DD-PBE0 on HSE06 geometries predicts that interstitial Ru in α-Al2O3 (R-3c) (charge -1, spin 1/2, about C1 symmetry, nucleus: Al with 4 O at 1.78 to 2.00 Å and 1 Ru at 2.28 Å, 2.28 Å from the atom with the most spin) (remark: this charge is never the stable one) has a quadrupole coupling eQVzz/h of ²⁷Al of -10.4 MHz and a net spin on the atom (in its Voronoi cell) of -0.011 electrons. DD-PBE0 on HSE06 geometries predicts that Al-site Cd in aluminium nitride (charge +1, spin 1, about C1 symmetry, nucleus: Al with 4 N at 1.87 to 1.89 Å, 1.89 Å from the atom with the most spin, the lower in isotropic coupling's size of 2 such) has a quadrupole coupling eQVzz/h of ²⁷Al of -3.63 MHz and a net spin on the atom (in its Voronoi cell) of -0.003 electrons.